A surface Hf atom (bonded to 6 O, and to Cl of the adsorbate; 3.2 Å below the adsorbate-free surface's top heavy atom) beside intact adsorbed TiCl4 on amorphous HfO2 with 6.7 OH per nm² (coverage 0.84 per nm²) was studied in r2SCAN on r2SCAN+rVV10 geometries (remark: one small patch, and a learned potential made the glass; a bond of the surface opens), where its Bader charge of Hf (ground state) equals 2.66 e and its Bader charge of Hf (with the core hole, counting its charge) equals 2.79 e.